Calculations on substitutional F on the O site in amorphous In-Zn-O (In:Zn = 1:1) (EF at the conduction band edge, referenced to half the total energies of F2 and O2) with DD-PBE0 (remark: a learned potential made the glass; not checked against measurements; some sites trap no further electrons) yield a formation energy spread (1σ) over sites at charge +1 of 0.30 eV.
Calculations on a V_O filled by one H in amorphous In-Mg-O, In:Mg = 5:1 (EF at the conduction band edge, referenced to half the total energies of O2 and H2) with HISS (remark: a learned potential made the glass; not checked against measurements) yield a formation energy spread (1σ) over sites at charge +1 of 0.35 eV.
Calculations on H_i defect in amorphous In-Si oxide, cation ratio In:Si = 5:1 (EF at the CBM, referenced to ½H2) with HISS (remark: a learned potential made the glass; not checked against measurements; some of its traps are shallow in r2SCAN, and may ionise in a larger cell) yield a formation energy spread (1σ) over sites at charge -1 of 0.44 eV.
With DD-PBE0, we obtain for substitutional Cl on the O site in amorphous In-Ga-O (In:Ga = 1:5) (EF at the conduction band edge, referenced to half the total energies of Cl2 and O2) (remark: a learned potential made the glass; not checked against measurements) a formation energy spread (1σ) over sites at charge +1 of 0.54 eV.